Calculated properties

With r2SCAN+rVV10, we obtain for NbO2I (space group P2_1/m) a frequency of the lowest-lying optical mode of 50 cm^-1 and a frequency of the highest optical mode at the Γ point (LO–TO splitting included) of 849 cm^-1.
Calculations on YIr3GaSi (yttrium iridium gallium silicide) (space group Imma) with r²SCAN yield a frequency of the lowest-lying optical mode of -39 cm^-1 and a highest zone-centre vibrational wavenumber excluding the longitudinal-optical (LO) shift of 486 cm^-1.
With r2SCAN+rVV10, we obtain for Mg2Ru(CN)6 (space group P-31m) a frequency of the lowest-lying optical mode of 130 cm^-1, a frequency of the highest optical mode at the Γ point (LO–TO splitting included) of 2188 cm^-1, a total width Δω of the hyperbolic spectral ranges of 126 cm^-1 and a lowest IR-active phonon frequency of 144 cm^-1.
With r2SCAN+rVV10, we obtain for AgI (silver iodide) (space group P-6m2) a frequency of the lowest-lying optical mode of 59 cm^-1, a frequency of the highest optical mode at the Γ point (LO–TO splitting included) of 106 cm^-1 and a frequency of Ag vibrating in phase with its periodic images of 55 cm^-1.
With r2SCAN+rVV10, we obtain for TaO2(ClO2) (space group Cc) a frequency of the lowest-lying optical mode of 43 cm^-1, a frequency of the highest optical mode at the Γ point (LO–TO splitting included) of 960 cm^-1, a total width Δω of the hyperbolic spectral ranges of 560 cm^-1 and a lowest IR-active phonon frequency of 69 cm^-1.
With r2SCAN+rVV10, we obtain for double perovskite Cs2AgInBr6 (space group Fm-3m) a frequency of the lowest-lying optical mode of 17 cm^-1, a frequency of the highest optical mode at the Γ point (LO–TO splitting included) of 203 cm^-1 and a frequency of Ag vibrating in phase with its periodic images of 83 cm^-1.
With r2SCAN+rVV10, we obtain for PbPrCl5 (lead praseodymium chloride) (space group P-6m2) a frequency of the lowest-lying optical mode of -10 cm^-1.
Calculations on Ga2S3 (gallium sulfide) (space group Cmc2_1) with r2SCAN+rVV10 yield a frequency of the lowest-lying optical mode of 75 cm^-1, a frequency of the highest optical mode at the Γ point (LO–TO splitting included) of 443 cm^-1 and a total width Δω of the hyperbolic spectral ranges of 116 cm^-1.
Calculations on Cs2AgCuI4 (cesium silver copper iodide) (space group P-4m2) with r2SCAN+rVV10 yield a frequency of the lowest-lying optical mode of 25 cm^-1, a frequency of the highest optical mode at the Γ point (LO–TO splitting included) of 136 cm^-1 and a frequency of Cu vibrating in phase with its periodic images of 99 cm^-1.
Calculations on NbO2Cl (space group P2_1/m) with r2SCAN+D4 yield a frequency of the lowest-lying optical mode of 65 cm^-1, a frequency of the highest optical mode at the Γ point (LO–TO splitting included) of 942 cm^-1, a total width Δω of the hyperbolic spectral ranges of 605 cm^-1 and a lowest IR-active phonon frequency of 132 cm^-1.
With r2SCAN+rVV10, we obtain for RbK2F7 (space group C2/m) a frequency of the lowest-lying optical mode of 30 cm^-1, a frequency of the highest optical mode at the Γ point (LO–TO splitting included) of 604 cm^-1 and a total width Δω of the hyperbolic spectral ranges of 357 cm^-1.
With r2SCAN+rVV10, we obtain for Rb2ZrF6 (rubidium zirconium fluoride) (space group P-3m1) a frequency of the lowest-lying optical mode of 55 cm^-1, a frequency of the highest optical mode at the Γ point (LO–TO splitting included) of 589 cm^-1 and a total width Δω of the hyperbolic spectral ranges of 134 cm^-1.
With r2SCAN+rVV10, we obtain for RaPbBr4 (space group P4/mmm) a frequency of the lowest-lying optical mode of -6 cm^-1 and a highest phonon frequency of 137 cm^-1.
Calculations on VO2F (space group Cc) with r2SCAN+rVV10 yield a frequency of the lowest-lying optical mode of 111 cm^-1 and a frequency of the highest optical mode at the Γ point (LO–TO splitting included) of 1025 cm^-1.
With r²SCAN, we obtain for Li2SrNi2P2 (lithium strontium nickel phosphide) (space group R-3m) a frequency of the lowest-lying optical mode of 90 cm^-1, a highest zone-centre vibrational wavenumber excluding the longitudinal-optical (LO) shift of 422 cm^-1 and an RMS phonon frequency of 268 cm^-1.
Calculations on NaAlSe2 (sodium aluminum selenide) (space group I4/mcm) with r2SCAN+rVV10 yield a frequency of the lowest-lying optical mode of 75 cm^-1, a frequency of the highest optical mode at the Γ point (LO–TO splitting included) of 413 cm^-1 and a frequency of Na vibrating in phase with its periodic images of 117 cm^-1.
With r2SCAN+rVV10, we obtain for KSr2NF2 (space group P-3m1) a frequency of the lowest-lying optical mode of 77 cm^-1, a frequency of the highest optical mode at the Γ point (LO–TO splitting included) of 489 cm^-1 and a total width Δω of the hyperbolic spectral ranges of 268 cm^-1.
With r2SCAN+rVV10, we obtain for YAgSe2 (yttrium silver selenide) (space group P-3m1) a frequency of the lowest-lying optical mode of 47 cm^-1, a frequency of the highest optical mode at the Γ point (LO–TO splitting included) of 241 cm^-1 and a frequency of Ag vibrating in phase with its periodic images of 62 cm^-1.
With r2SCAN+D4, we obtain for ScSeBr (space group Pmmn) a frequency of the lowest-lying optical mode of 71 cm^-1, a frequency of the highest optical mode at the Γ point (LO–TO splitting included) of 319 cm^-1, a total width Δω of the hyperbolic spectral ranges of 121 cm^-1 and a lowest IR-active phonon frequency of 73 cm^-1.
With r2SCAN+rVV10, we obtain for KMgBr3 (potassium magnesium bromide) (space group Cmcm) a frequency of the lowest-lying optical mode of 59 cm^-1, a frequency of the highest optical mode at the Γ point (LO–TO splitting included) of 297 cm^-1 and a total width Δω of the hyperbolic spectral ranges of 148 cm^-1.
Calculations on CsBiBr4 (space group P4/nbm) with r2SCAN+rVV10 yield a frequency of the lowest-lying optical mode of -38 cm^-1 and a highest phonon frequency of 152 cm^-1.
Calculations on cotunnite (PbCl2) with r2SCAN+rVV10 yield a frequency of the lowest-lying optical mode of 26 cm^-1 and a highest phonon frequency of 226 cm^-1.
With r2SCAN+rVV10, we obtain for ScC2N3Te (space group Pmma) a frequency of the lowest-lying optical mode of 38 cm^-1, a frequency of the highest optical mode at the Γ point (LO–TO splitting included) of 2327 cm^-1, a total width Δω of the hyperbolic spectral ranges of 195 cm^-1 and a lowest IR-active phonon frequency of 65 cm^-1.
Calculations on YBi2O4I (space group P4/mmm) with r2SCAN+rVV10 yield a frequency of the lowest-lying optical mode of 60 cm^-1, a frequency of the highest optical mode at the Γ point (LO–TO splitting included) of 538 cm^-1 and a total width Δω of the hyperbolic spectral ranges of 225 cm^-1.